Calculated properties

Within PBE, BeF2 [No. 225] is found to have a crystal density of 3.278 g/cm³, an average nearest-neighbour interatomic distance of 1.977 Å, a lattice constant a of 4.567 Å and a shortest Be nearest-neighbor distance of 1.977 Å. As measured, BeF2 (amorphous, glass) has a density of 1.99 g/cm³.